Calculated properties

When B2 YRh is calculated with revPBE (remark: doubtful), the density of states within about 0.2 eV of the Fermi level is 0.545 states/eV per atom and the mean Fermi velocity is 4.853 10⁵ m/s. We ran revTPSS on Ta2GaC MAX phase [P63/mmc] and found that its density of states within about 0.2 eV of the Fermi level is 0.367 states/eV per atom. When IrCo$_{3}$ [R$\bar{3}$m] is calculated with LDA, the density of states within about 0.2 eV of the Fermi level is 1.490 states/eV per atom, the mean Fermi velocity is 2.719 10⁵ m/s, the spin polarisation near the Fermi level is -26.95 % and the largest spin moment on one atom is 1.674 μB. We ran PBE on PtPdNi$_{2}$Si$_{4}$ [Pm] and found that its density of states within about 0.2 eV of the Fermi level is 0.286 states/eV per atom. When SnWS$_{4}$ [Cm] is calculated with optB88-vdW, the density of states within about 0.2 eV of the Fermi level is 0.340 states/eV per atom. We ran PBE+D3(BJ) on SbTaS2Se2 [P-6m2] (-0.5% uniaxial strain along [11-20]) and found that its density of states within about 0.2 eV of the Fermi level is 0.594 states/eV per atom, its energy relative to the unstrained cell is 0.214 meV/atom and its uniaxial stress, positive in tension is -0.620 GPa. We ran r2SCAN on ScAl$_{2}$ [Fd$\bar{3}$m] (on the lattice of ScCo2) and found that its density of states within about 0.2 eV of the Fermi level is 0.528 states/eV per atom. We ran LDA on FeIr$_{3}$ [Pm$\bar{3}$m] (remark: not the ground state) and found that its density of states within about 0.2 eV of the Fermi level is 1.514 states/eV per atom, its spin polarisation near the Fermi level is 11.08 % and its largest spin moment on one atom is 1.425 μB. We ran PBEsol on In$_{2}$TeS [R$\bar{3}$m] and found that its density of states within about 0.2 eV of the Fermi level is 0.495 states/eV per atom and its mean Fermi velocity is 7.100 10⁵ m/s. When CsSrWNbO$_{6}$ [F$\bar{4}$3m] is calculated with r2SCAN, the density of states within about 0.2 eV of the Fermi level is 0.245 states/eV per atom. We ran PBE on IrNiGe$_{2}$ [Pmn2$_{1}$] (+1% biaxial strain in the (001) plane) (remark: doubtful) and found that its density of states within about 0.2 eV of the Fermi level is 0.205 states/eV per atom. We ran vdW-DF on In$_{2}$PBi [R3m] (-2.4% uniaxial strain along [11-20]) and found that its density of states within about 0.2 eV of the Fermi level is 0.203 states/eV per atom, its mean Fermi velocity is 3.668 10⁵ m/s, its energy relative to the unstrained cell is 1.978 meV/atom and its uniaxial stress, positive in tension is -0.811 GPa. We ran PBE on Ag$_{2}$CuLaCl$_{6}$ [Fm$\bar{3}$m] (at 2 GPa) (remark: doubtful) and found that its density of states within about 0.2 eV of the Fermi level is 0.321 states/eV per atom. When CoNiSi$_{4}$ [P4/mmm] (-1.5% uniaxial strain along [100]) is calculated with PBE, the density of states within about 0.2 eV of the Fermi level is 0.199 states/eV per atom, the energy relative to the unstrained cell is 1.831 meV/atom and the uniaxial stress, positive in tension is -2.774 GPa. We ran PBEsol on a 2D form of HfNbSe$_{4}$ (-0.5% uniaxial strain in its plane, at right angles to a shortest lattice vector) (remark: doubtful) and found that its density of states within about 0.2 eV of the Fermi level is 0.428 states/eV per atom. We ran WC on Ru3Co5 [Pmm2] (on the lattice of Fe3Co5) and found that its density of states within about 0.2 eV of the Fermi level is 1.268 states/eV per atom, its spin polarisation near the Fermi level is -15.68 % and its largest spin moment on one atom is 1.576 μB. We ran RPBE on CoZnTe2 [P-3m1] (-1.5% uniaxial strain along [11-20]) and found that its density of states within about 0.2 eV of the Fermi level is 0.742 states/eV per atom, its mean Fermi velocity is 4.007 10⁵ m/s, its energy relative to the unstrained cell is 1.172 meV/atom and its uniaxial stress, positive in tension is -1.153 GPa. When Ga$_{2}$Al$_{2}$N$_{3}$Sb [Pm] is calculated with PBEsol, the density of states within about 0.2 eV of the Fermi level is 0.103 states/eV per atom. We ran vdW-DF-cx on ZnCu [Pmma] and found that its density of states within about 0.2 eV of the Fermi level is 0.257 states/eV per atom and its mean Fermi velocity is 11.78 10⁵ m/s. When a 2D form of SnP$_{5}$ is calculated with PBEsol, the density of states within about 0.2 eV of the Fermi level is 0.364 states/eV per atom. When HfTi$_{3}$N$_{4}$ [P4/mmm] (-1.5% biaxial strain in the (100) plane) is calculated with PBEsol, the density of states within about 0.2 eV of the Fermi level is 0.398 states/eV per atom. We ran r2SCAN on Ta$_{3}$NbC$_{4}$ [C2/m] (+3% biaxial strain in the (001) plane, other dimensions held) and found that its density of states within about 0.2 eV of the Fermi level is 0.348 states/eV per atom, its energy relative to the unstrained cell is 46.82 meV/atom and its mean in-plane stress, positive in tension is 20.91 GPa. We ran PBE on D023 HfAl$_{3}$ (at 10 GPa) and found that its density of states within about 0.2 eV of the Fermi level is 0.274 states/eV per atom. When CoPt [Pm$\bar{3}$m] is calculated with r²SCAN+rVV10, the density of states within about 0.2 eV of the Fermi level is 0.772 states/eV per atom, the mean Fermi velocity is 4.578 10⁵ m/s, the spin polarisation near the Fermi level is -77.30 % and the largest spin moment on one atom is 2.196 μB. Experiment gives CoPt (CuAuI type, P4/mmm) an ordered moment of 1.6 μB (for Co, ordered). When CoPt$_{3}$Si$_{4}$ [Pm] is calculated with PBEsol, the density of states within about 0.2 eV of the Fermi level is 0.263 states/eV per atom. When RhCo [P$\bar{6}$m2] (+1% biaxial strain in the (0001) plane) is calculated with LDA, the density of states within about 0.2 eV of the Fermi level is 1.142 states/eV per atom, the mean Fermi velocity is 3.473 10⁵ m/s, the spin polarisation near the Fermi level is -9.15 % and the largest spin moment on one atom is 1.863 μB. We ran PBE on PbRuO$_{3}$ [Pm$\bar{3}$m] and found that its density of states within about 0.2 eV of the Fermi level is 0.525 states/eV per atom, its spin polarisation near the Fermi level is -7.70 % and its largest spin moment on one atom is 1.038 μB. When HfSnSe$_{4}$ [P$\bar{3}$m1] (on the lattice of HfTiSe4) is calculated with PBE+D3(BJ), the density of states within about 0.2 eV of the Fermi level is 0.127 states/eV per atom. We ran rev-vdW-DF2 on Ge$_{2}$ScSbTe$_{5}$ [R3m] (remark: doubtful) and found that its density of states within about 0.2 eV of the Fermi level is 0.149 states/eV per atom. We ran PBEsol on TaSi$_{3}$C$_{2}$Ge$_{2}$ [Cm] and found that its density of states within about 0.2 eV of the Fermi level is 0.195 states/eV per atom. We ran PBE on Ge$_{3}$C [C2/m] (+2% biaxial strain in the (010) plane) and found that its density of states within about 0.2 eV of the Fermi level is 0.095 states/eV per atom, its energy relative to the unstrained cell is 8.509 meV/atom and its mean in-plane stress, positive in tension is 3.718 GPa. When LiPt2Sn [P63/mmc] is calculated with LDA (remark: doubtful), the density of states within about 0.2 eV of the Fermi level is 0.393 states/eV per atom.